Simulation summary

At the optB88-vdW level, a neutral tungsten-site vacancy (v(W)) (site 2 of 4) in VW7 (space group P4/mmm, #123) (32-atom host supercell) shows an average DOS within approximately ±0.4 eV of the Fermi level of 0.520 states/eV per atom. At the r2SCAN+SOC level, indium-site cadmium (Cd(In)) (8-fold site) in Y3In4 (space group R-3, #148) (substitution level 1/16) shows a substitutional energy of 0.39 eV. At the GGA-PBEsol level, the Hf6In2N (0001) surface (space group P-3m1, #164) (10.2-Å-thick slab) shows an average DOS within approximately ±0.2 eV of the Fermi level of 1.283 states/eV per atom. According to r2SCAN+rVV10, hafnium-site palladium (Pd(Hf)) in Hf2Ge (space group I4/mcm, #140) (substitution level 1/16) has an average DOS within approximately ±0.4 eV of the Fermi level of 0.511 states/eV per atom. According to HSE06 hybrid DFT, neutral antisite germanium on the manganese sublattice (Ge(Mn)) (next to 3 Al, 2 Ge and 7 Mn) in Mn4AlGe (space group Pmc21, #26) (vs. pure elements, 24 atoms/cell) (remark: doubtful: it includes the strain energy of another functional's geometry) has an E_form of 0.46 eV. At the r2SCAN meta-GGA level, SrMo2Si2C (space group P4/mmm, #123) shows a lattice constant a of 4.212 Å and a unit-cell edge length c of 5.594 Å. At the PBEsol+DMFT level, the CoPtCu (100) surface (space group I4mm, #107) (10.6-Å-thick slab) shows a maximum long-time d-shell magnetic moment in the paramagnetic phase of 1.735 μB, a largest instantaneous d-shell moment m_inst of 1.920 μB and an effective mass enhancement of 3.349. At the MACE-MPA-0+D3(BJ) (machine-learned potential) level, Ga2AlIn3N6 (space group P1) shows a GH of 63.06 GPa, an E_Hill of 163.9 GPa, a maximum phonon frequency at Γ (simulation cell) of 662.0 cm^-1, an alloy formation enthalpy from the Cc parent compounds GaAl2N3 and GaIn2N3 of 18.31 meV/atom, an isotropic Poisson ratio (VRH) of 0.299 and a Vickers hardness predicted by an empirical model of 9.522 GPa. According to HSE06 hybrid DFT, the MgGa12 (001) surface (space group Im-3, #204) (3.9-Å-thick slab) (remark: doubtful) has an average DOS within approximately ±0.2 eV of the Fermi level of 0.376 states/eV per atom. According to r2SCAN meta-GGA, the Mn2Al3Si2 (010) surface (space group Cm, #8) (4.5-Å-thick slab) (remark: doubtful: the cell isn't fully relaxed) has a vacuum work function of 4.24 eV. According to GGA-PBEsol, the Hg2SiS4 (100) surface (space group I-42m, #121) (8.7-Å-thick slab) has an EA of 4.45 eV. At the HSE12s level, CoNi2Cu3 (space group Pm, #6) shows an average DOS within approximately ±0.4 eV of the Fermi level of 0.236 states/eV per atom, a spin polarization near the Fermi level of -19.21 % and a largest atomic spin magnetic moment of 2.360 μB.